formula	case	functional	largest F–Sn–N bond angle [deg]
gaseous SnF4(NMe3)⁻	doublet, anion of: tetrafluoro(trimethylamine)tin	ωB97X-D3(BJ)	172